Computed values

Compound	System	Theory	Remark	Fermi level, counted upwards from the conduction band minimum, at which the ion takes two electrons and parts into a neutral O vacancy and a distant ion (charge +1) [eV]
chlorine substituting for oxygen in amorphous indium zinc oxide with In:Zn = 2:1	on a fourfold-coordinated O site with In (2.11, 2.14, 2.16 Å) and Zn (2.39 Å) neighbors in the pristine host	HISS	a learned potential made the glass; not checked against measurements; one site in one model	0.74